Computed values

Formula & Case & Functional & Remark & log10(r$_{net}$ / s⁻¹) per site at 150 °C, competing reactions neglected & log10(r$_{net}$ / s⁻¹) per site at 250 °C, competing reactions neglected & log10(r$_{net}$ / s⁻¹) per site at 350 °C, competing reactions neglected & log10(r$_{net}$ / s⁻¹) per site at 450 °C, competing reactions neglected \\
\hline
amorphous HfO2 with 6.7 OH per nm² & reaction C2H3O2* + H2O → AcOH + OH* at a full inhibitor layer of acetic acid (bound by AcOH + OH* → C2H3O2* + H2O; 6.7 per nm²), 1.19 nm² cell, gas at 10 Pa & transition-state theory on optB88-vdW//r2SCAN+rVV10 & r2SCAN+rVV10 missed its lab check on layers' densities and losses; a lower path may exist; an unconfirmed saddle; one patch of a glass that a learned potential made; the loss may only thin the layer; the top comes before the co-reactant splits; with estimated vibrations & -5.6 & -3.6 & -2.3 & -1.5 \\